First-principles data

The (11-20) facet of Ag2CuAl (P3m1, #156) (7.1-Å-thick slab) was studied in PBE (remark: doubtful), where its density of states within about 0.2 eV of the Fermi level equals 0.267 states/eV per atom.